Calculated properties

At the N12 level, Ti2SeS in P-6m2 (superlattice with 3/3 periodicity) shows a DOS within ~0.4 eV of E_F of 0.567 states/eV per atom.
According to PET-OMAD-S (machine-learned potential), MgAlGaSe4 in P222 (superlattice with 1/1 periodicity) has a formation energy from the elements of -0.84 eV/atom.
At the PBEsol+SOC level, L12 PtNi3 in Pm-3m shows a total magnetic moment per atom of 0.55 μ_B/atom. Measurements on it find a saturation moment per atom of 0.415 μB (Cu3Au type, 0 K, ordered state).
According to PBEsol, BiSbTe2Se2 in C2/m (superlattice with 2/2 periodicity) has a Bi–neighbour distance averaged over the 6 closest atoms of 3.060 Å and a Sb–neighbour distance averaged over the 6 closest atoms of 2.994 Å.
According to vdW-DF2, Rh2BiSbS2 in P21 (superlattice with 4/4 periodicity) has a computed band gap E_g of 0.66 eV.
At the HSE06 level, Al2NbVO8 in Pmma (superlattice with 2/2 periodicity) shows a formation energy from the elements of -2.69 eV/atom.
According to PBEsol, In2AlGaN2As2 in Pm (superlattice with 1/1 periodicity) has an atomic volume of 18.8 Å³/atom.
According to r²SCAN, MgAs2 in I4122 has an atomic volume of 24.1 Å³/atom.
According to GW (G0W0 from HSE06), Zn2In2As2SeS in Pm (superlattice with 1/1 periodicity) has a computed band gap E_g of 1.13 eV.
At the SevenNet-l3i5 (machine-learned potential) level, LaKF4 in P4/mmm shows a formation energy from the elements of -3.79 eV/atom.
At the r²SCAN level, AgInSeS in Pc (superlattice with 2/2 periodicity) shows an atomic volume of 26.4 Å³/atom.
According to r²SCAN, Ba2Zn in I4/mmm has a DOS within ~0.4 eV of E_F of 0.931 states/eV per atom.
At the AK13 level, Ag2ScAlO4 in P2/m (superlattice with 1/1 periodicity) (remark: doubtful) shows a directionally averaged hole effective mass (harmonic mean) of 0.973 m_e.
At the r²SCAN level, Pt5Pb in Cmmm shows a density of 19.81 g/cc, a mean nearest-neighbour (NN) spacing of 2.799 Å, a unit-cell edge length a of 4.145 Å, a b-axis lattice constant of 12.14 Å, a cell length c of 3.940 Å and a Pb–neighbour distance averaged over the 12 closest atoms of 2.876 Å.
At the r²SCAN level, KTiO3 in C2/m shows a formation energy from the elements of -2.51 eV/atom.
According to r²SCAN, MgZnC3 in P2/m (1 + 1 superlattice) has an atomic volume of 12.2 Å³/atom.
At the r²SCAN level, RuGe in Pm-3m shows a formation energy from the elements of -0.22 eV/atom.
At the PET-MAD-S 1.6 (machine-learned potential) level, Sr2HgSn in P4/mmm shows a bulk modulus of 40 GPa.
According to LDA, YGe2 in I41/amd has a DOS within ~0.4 eV of E_F of 0.368 states/eV per atom.
At the RPA@r2SCAN level, MoIr2Ga in P4/mmm shows a formation energy from the elements of -0.41 eV/atom.
According to PBEsol, HfTiZr2Ta4Ge4 in P4mm (superlattice with 2/2 periodicity) has a DOS within ~0.4 eV of E_F of 0.514 states/eV per atom.
At the Stillinger-Weber (force field) level, Cd2ZnHgS4 in Pc (2 + 2 superlattice) shows a bulk modulus of 66 GPa.
At the HSE06 level, Ba2La2Cu2Se3S3 in P-1 (2 + 2 superlattice) shows a formation energy from the elements of -1.87 eV/atom.
At the PBEsol level, CdTi2C in R-3m shows a formation energy from the elements of -0.62 eV/atom.
At the HSE06 level, LaBrClI in Pm (superlattice with 1/1 periodicity) shows a density of 4.885 g/cc, a mean nearest-neighbour (NN) spacing of 3.084 Å, a unit-cell edge length a of 7.727 Å, a b-axis lattice constant of 4.510 Å, a cell length c of 8.252 Å and an interaxial angle β in the conventional cell of 115.7 °.
According to LDA, a sheet of NbSeTe (two layers, parallel, Se over Nb) has a DOS within ~0.2 eV of E_F of 1.026 states/eV per atom.
According to HSE06, RbInAsH in P63mc has a formation energy from the elements of -0.40 eV/atom.
According to r²SCAN, BaLaCuSe3 in P21/m has a formation energy from the elements of -1.86 eV/atom.
At the r2SCAN+rVV10 level, Sn2CdGeSeSTe2 in Pm (superlattice with 1/1 periodicity) shows a DOS within ~0.4 eV of E_F of 0.157 states/eV per atom.
According to r²SCAN, PdPt2NiSiGe in P3m1 (superlattice with 4/4 periodicity) has a density of 12.37 g/cc, a mean nearest-neighbour (NN) spacing of 2.421 Å, a unit-cell edge length a of 3.954 Å, a cell length c of 26.01 Å, a Ge–neighbour distance averaged over the 7 closest atoms of 2.467 Å and a Si–neighbour distance averaged over the 7 closest atoms of 2.422 Å.
At the HSE06 level, AgGa2S3Br in Cm shows an average electron effective mass of 0.25 m_e.
At the EV93 level, AlAs (aluminium arsenide) in P42/mnm shows a median ħω of optical transitions of 4.674 eV.